r2SCAN+rVV10 run on rhombohedral BiSbTe3 (space group R3m) finished: calculated energy gap = 0.23 eV
PBE+SOC run on (110)-oriented rock salt indium phosphide surface, 7.8 Å slab finished: calculated energy gap = 0.00 eV; vs expt.: bulk InP (sphalerite, F-43m): band gap = 1.35 eV (at Γ)
hybrid DFT (HSE06) run on Zn3HgTe4 (space group P-43m) finished: calculated energy gap = 1.56 eV
mBJ run on rhombohedral La4Si3O12 (space group R-3m) finished: calculated energy gap = 3.93 eV